We ran r2SCAN on VSi2 [F222] and found that its magnetization M is 0.00 μB per atom. We ran r2SCAN on orthorhombic TiAlSi [No. 63] and found that its magnetization M is 0.00 μB per atom. When orthorhombic YMo2Si [No. 63] is calculated with r2SCAN, the magnetization M is 0.00 μB per atom. When tetragonal CdBeO2 [No. 122] is calculated with HSE06, the magnetization M is 0.00 μB per atom. When cubic ScCoSb [No. 216] is calculated with r2SCAN, the magnetization M is 0.00 μB per atom. When orthorhombic HfZrNbAl [No. 38] is calculated with r2SCAN, the magnetization M is 0.00 μB per atom. We ran r2SCAN on MgPt2O4 [P42/mmc] and found that its magnetization M is 0.11 μB per atom. When monoclinic MgTiO3 [No. 12] is calculated with r2SCAN+U, the magnetization M is 0.00 μB per atom. When CsHgGaTe3 [C2/c] is calculated with r2SCAN+rVV10, the magnetization M is 0.00 μB per atom. When NbGe2 [I4/mmm] is calculated with r2SCAN, the magnetization M is 0.00 μB per atom. When MgAs2Te2Se2 [R-3m] is calculated with r2SCAN+rVV10, the magnetization M is 0.00 μB per atom. We ran r2SCAN on cubic LiCuPo [No. 216] and found that its magnetization M is 0.00 μB per atom. When cubic ZrCoRuIn [No. 216] is calculated with r2SCAN+rVV10, the magnetization M is 0.00 μB per atom. When orthorhombic AgAuGa2S4 [No. 55] is calculated with r2SCANh, the magnetization M is 0.00 μB per atom. When trigonal Mg2Ni9Ge8 [No. 162] is calculated with r2SCAN, the magnetization M is 0.00 μB per atom. When monoclinic CuNb3O8 [No. 14] is calculated with HSE06, the magnetization M is 0.00 μB per atom.